Simulation summary

1. Al1 Cd1 K1 P2 (P2/m, no. 10): HSE06 theoretical band gap 1.9 eV
2. Ge3 Hf2 Sc2 Zr1 (Cmcm, no. 63): r²SCAN density 8.17 g/cm³, energy above competing phases 32 meV/atom, cohesive energy 5.59 eV/atom, states at Fermi level 0.47 per eV per atom
3. Li1 Mo10 N12 (P3̄1m, no. 162): r²SCAN density 8.14 g/cm³, cohesive energy 5.50 eV/atom, states at Fermi level 0.263 per eV per atom
4. Co1 Fe4 Sb2 Te2 (Cm, no. 8): r²SCAN volume 20 Å³/atom
5. Cs1 Mn1 Se2 (P6₂22, no. 180): r²SCAN+rVV10 largest atomic moment 3.49 μB, magnetisation 0.00 T, lead of parallel spins over the best other order -130 meV per magnetic atom
6. Ca4 Cd1 O5 (I4/m, no. 87), point defect Na_Ca: the study of a defect (r²SCAN, against HSE06's band edges, with one trapped carrier's self-interaction removed) defect's formation energy in mid-gap, under the growth that favours it -0.57 eV
7. La3 N1 Sb1 (R3̄m, no. 166): r²SCAN (remark: the magnetic order is undecided) net moment 0.1 μB/atom
8. As1 Cu2 Li4 P1 (101) (Pmn2₁, no. 31): r²SCAN surface energy 0.5 J/m2
9. Pr1 S3 Sc1 (Pnma, no. 62): r²SCAN volume 23 Å³/atom
10. Hf1 Os4 Sc2 Ta1 (011̄2) (R3̄m, no. 166): r²SCAN surface energy 3.0 J/m2
11. Al4 Cu6 Se16 Zn7 (I4̄3m, no. 217): r²SCAN energy of formation -0.7 eV/atom
12. Mg2 Ni2 O9 Ta2 (110) (Pbcn, no. 60): r²SCAN+U surface energy 1.3 J/m2